Simulation summary

AlRu (Pm3̄m), adsorbed F* on the (110) facet, F at the terrace centre of unreconstructed vicinal (5 4 1̄) (terraces 10.9 Å, step line [11̄1]), one F every 10.3 Å of step, coordination 2 Al + 1 Ru, all of the terrace; GGA-PBEsol; height above the unrelaxed terrace 1.36 Å; shortest F-Al distance 1.98 Å